DFT results

GeSiCSn [Pmm2], at 8 GPa by SCAN -> density of states within about 0.2 eV of the Fermi level 0.231 states/eV per atom, mean Fermi velocity 9.197 10⁵ m/s
indium monosulfide (InS), 2D slab, on the lattice of InSe by DFT (PBE) -> computed band gap 0.94 eV